Ba₃MoN₃H [P6̄m2, no. 187] / hybrid DFT (HSE06) / ρ 5.76 g/cm^3